DFT results

B3LYP-D4/C-PCM with no outer waters gives the [Mn(C₂H₅O₇P₂)(H₂O)₄]⁻ anion in water (octahedral, sextet, ligand bound by 2 phosphoryl O, protonated at alcohol O and phosphoryl O; ligand, in any protonation state: 1-hydroxyethane-1,1-diphosphonate) a shortest bond length from Mn to the ligand's phosphoryl O of 2.115 Å, a longest bond length from Mn to the ligand's phosphoryl O of 2.181 Å, a shortest bond length from Mn to water of 2.233 Å and a longest bond length from Mn to water of 2.269 Å.